{"compound": "(112̄0)-oriented KMnSbI₆ surface", "space_group": "P312, trigonal", "system": "7.6 Å film", "method": "HSE06", "theoretical energy gap [eV]": 3.2}
{"compound": "(101̄0)-oriented K₂MnGeF₆ surface", "space_group": "R3̄, rhombohedral", "system": "5.2 Å film", "method": "HSE06", "theoretical energy gap [eV]": 3.7}
{"compound": "InGa₃AsBiSb₂", "space_group": "Fmm2, orthorhombic", "method": "PBEsol", "ΔE_f [eV/atom]": -0.1}
{"compound": "Ti₃AlN₂", "space_group": "P6₃/mmc, hexagonal", "system": "neutral N-site vacancy, 48-atom cell", "method": "PBEsol", "near-Fermi-level density of states (DOS, window half-width ≈ 0.4 eV) [states/eV per atom]": 0.471}